Computed values

hexagonal ordered Mg$_{1.5}$Zn$_{0.5}$In (P$\bar{6}$2m) was studied in PET-MAD-S 1.6 (machine-learned potential) (remark: without LO-TO splitting), where its highest phonon wavenumber at q = 0 (without LO–TO splitting) equals 245 cm-1.
hexagonal zirconium(III) nitride(10$\bar{1}$0) surface (P6$_3$/mmc) (8.2 Å thick film) was studied in LDA, where its mean nearest-neighbour distance equals 2.202 Å, its vertical distance between the film's topmost and bottommost nuclei equals 6.815 Å and its shortest interatomic distance d$_{min}$ equals 2.169 Å.
A (100) thin film of iridium monosilicide (thickness ~8 Å, C replacing the outermost Si atoms) was studied in PBE (remark: doubtful), where its DOS within ~0.2 eV of E$_F$ equals 0.400 states/eV per atom.
cubic SnPdTh(110) surface (F$\bar{4}$3m) (14.2 Å thick film) was studied in r2SCAN, where its electron affinity χ equals 3.36 eV.